Computed values

With DFT (PBEsol), we obtain for ordered In0.125Ga0.125Al0.75 (Immm) a mean bond length at the In site for 12-fold coordination of 2.917 Å.